Calculated properties

BaSrCaWO6 [F-43m] by DFT (PBEsol) → volume 14.3 Å³/atom